Calculated properties

crystal; symmetry; system; functional; volume [Å³/atom]
barium zinc hydride (Ba₂ZnH₆); #164; under biaxial strain of -1.2% in the (0001) plane; DFT-PBEsol; 13